Computed values

| crystal | space group | functional | volume [Å³/atom] |
|---|---|---|---|
| Mg4SnGe11Se24 | P312 | DFT (r2SCAN) | 25.2 |